Computed values

[r2SCAN meta-GGA] K2 O4 P1 Tl1 (#44) (remark: without LO-TO splitting): highest zone-center phonon = 1018 cm⁻¹